NbHfPt₂Se₈ (C2/m) (keeping the NbHfPt₂S₈ lattice) was studied in HSEsol, where its density of states within about 0.4 eV of the Fermi energy equals 0.211 states/eV per atom.

ScZr₂NbC₄ (P2/m) was studied in DFT (PBEsol), where its density of states within about 0.4 eV of the Fermi energy equals 0.177 states/eV per atom.

TlCuO (P2₁/m) was studied in WC, where its density of states within about 0.4 eV of the Fermi energy equals 0.191 states/eV per atom.

Within DFT (r2SCAN), Mn₃Co₂Ni₇ (Pmmm) (8 GPa) is found to have a density of states within about 0.4 eV of the Fermi energy of 0.735 states/eV per atom, a degree of spin polarisation around EF of -26.94 % and a largest atomic spin magnetic moment of 3.411 μ_B.